Calculated properties

Compound  Space group  Theory  Real part of the dielectric constant at a wavelength of 633 nm  Imaginary dielectric function ε_2(633 nm)
Zn6RuNi5  Cmmm, No. 65  DFT-r2SCAN  -5.4  19